| Compound | Symmetry | Case | Method | Result |
|---|---|---|---|---|
| CPb₅Si₄ | Imm2, orthorhombic | on the lattice of Sn5Si4C | DFT-HSE06 | DOS within ~0.2 eV of EF 0.241 states/eV per atom |
| Zr2Pb | I4/mcm | - | DFT-HSE06 | DOS within ~0.2 eV of EF 0.294 states/eV per atom |
| PPtRu | F-43m, cubic | +1% biaxial strain in the (110) plane | DFT-HSE06 | DOS within ~0.2 eV of EF 0.261 states/eV per atom; average vF 10.92 10⁵ m/s |
| Al₄CoIr₂Ni | P4mm, tetragonal | - | DFT-HSE06 | DOS within ~0.2 eV of EF 0.161 states/eV per atom; spin polarization around the Fermi energy -4.61 %; maximum atom-resolved spin moment 1.342 Bohr magnetons |